First-principles data

Calculations on tetragonal ZnRh2Ge (P4/mmm) with PBEsol yield a N(E) within ~0.2 eV of E_F of 0.380 states/eV per atom, a Fermi-surface average of v_F of 4.463 10⁵ m/s, a G_H of 57.03 GPa, a Hill-averaged Young's modulus of 156.6 GPa, an elastic tensor component C11 of 276.8 GPa and an elastic tensor component C12 of 182.0 GPa. Calculations on trigonal PdCsO6Br (P312) (constrained to the CsPdO6I lattice) with HSE06 yield a calculated minimum direct energy gap of 2.868 eV. Calculations on trigonal Al3InN4 (P3m1) (constrained to the GaAl3N4 lattice) with r²SCAN yield a mean nearest-neighbour distance of 1.856 angstrom and an average In-site bond length (4 nearest neighbors) of 2.044 angstrom. With r²SCAN, we obtain for tetragonal Ga3InN4 (P-4m2) (uniaxially strained by +2.25% along [100]) an E(ε) − E(0) of 4.656 meV/atom and a uniaxial stress (tension positive) of 5.298 GPa.